Calculated properties

Compound, Symmetry, Method, Remark, Result
InScO3, #161, DFT-LDA, -, wavenumber of the lowest-lying optical phonon at the Brillouin zone centre (negative if imaginary) 145.5 cm^-1
TiSiO4, #65, revPBE0, -, computed minimum vertical band gap 3.448 eV
Sc2Se3, C2/c, DFT-LDA, -, cell volume per atom 22.4 Å^3/atom
MgZr2C, #160, MACE-MPA-0 (machine-learned potential), -, arithmetic mean of the Voigt and Reuss shear moduli 31.37 GPa; polycrystalline Young's modulus (Hill) 82.17 GPa; single-crystal elastic constant C11 157.0 GPa; single-crystal elastic constant C12 85.47 GPa; single-crystal elastic constant C13 33.73 GPa; single-crystal elastic constant C33 84.53 GPa
Cs4K2Rb2Se3S, Fmm2, GAM, -, ΔH_f -0.89 eV/atom
NaAg2BiBrCl5, #1, DD-r2SCANH, -, computed energy band gap 5.06 eV
AuPt, #187, rev-vdW-DF2, without LO-TO splitting, highest-frequency Γ mode without LO–TO splitting 131 cm^-1
Na3TaSe2S2, #42, SevenNet-0 (machine-learned potential), -, maximum zone-centre phonon frequency ω_max of the modelled cell 429.6 cm^-1; ΔH_mix relative to Na3TaS4 (I-42m) and Na3TaSe4 (I-42m) -4.088 meV atom⁻¹